Simulation summary

formula	space group	method	remark	formation energy [eV/atom]	experiment
SrInGaSnO6	R3	PBEsol	-	-1.99	-
Ca3SiO5	P-43m	PBEsol	-	-3.03	Ca3SiO5 (phase not stated): formation enthalpy -688.1 kcal/mol (single crystal, 298 K)
potassium lithium magnesium selenide KLiMgSe2	I-4m2	HSE06	-	-1.41	-
Ta-Sn compound Ta2Sn	P63/mmc	RPA@r2SCAN	doubtful: it includes the strain energy of another functional's geometry	0.10	-
Ba2LaNbO6	C2/m	WC	-	-3.10	-
Pd-Cu-Zn compound Pd2CuZn6	P-62m	r2SCAN	-	-0.27	-
W-Co-Al compound W2Co3Al	Cmmm	r2SCAN	doubtful: a missing or small moment may come from starting with too little spin, or none	0.04	-
Pb2SSe	I41/amd	HSE06	-	-0.58	-
rubidium silver titanium selenide Rb2Ag2TiSe4	C222	rVV10	-	-0.91	-
Hf-Mo-Ni compound Hf2MoNi	P4/mmm	SCAN	-	-0.30	-
AlGaSnI6	R3	r2SCAN	doubtful: it includes the strain energy of another functional's geometry	-0.78	-
Ga3AlSbAs3	Amm2	HSE06	-	-0.42	-